Q: What does DFT (PBE) give for cristobalite-type BAsO4 (I-4) (+3% uniaxial strain along [110], other dimensions held)?
A: The softest optical mode frequency at q = 0 (negative if unstable) is 186.7 cm⁻¹.

Q: What does DFT-LDA give for WSeTe (P-3m1) (+2% biaxial strain in the (0001) plane)?
A: The softest optical mode frequency at q = 0 (negative if unstable) is 27.60 cm⁻¹.

Q: What does PET-OMat-S (machine-learned potential) give for Mn₃FeNi₄ (P4/mmm, No. 123)?
A: The softest optical mode frequency at q = 0 (negative if unstable) is 88.46 cm⁻¹.

Q: What does r2SCAN meta-GGA give for ordered Al₀.₂₅In₀.₇₅As (P4̄3m, No. 215)?
A: The softest optical mode frequency at q = 0 (negative if unstable) is 54.27 cm⁻¹.

Q: What does PBE+D3(BJ) give for ordered GaSe₀.₅S₀.₅ (P6̄m2, No. 187)?
A: The softest optical mode frequency at q = 0 (negative if unstable) is 22.70 cm⁻¹.

Q: What does MACE-MPA-0+D3(BJ) (machine-learned potential) give for Sn5S8Se2 (P-3m1) (P-3m1 order with 20% unlike pairs)?
A: The softest optical mode frequency at q = 0 (negative if unstable) is 15.03 cm⁻¹.

Q: What does PW91 give for NiAl₂ (I4/mmm, No. 139)?
A: The softest optical mode frequency at q = 0 (negative if unstable) is 200.6 cm⁻¹.

Task: estimate the MEAM (force field) result for Ni3Pd (Fm-3m) (at 8 GPa).
Answer: softest optical mode frequency at q = 0 (negative if unstable) 234.6 cm⁻¹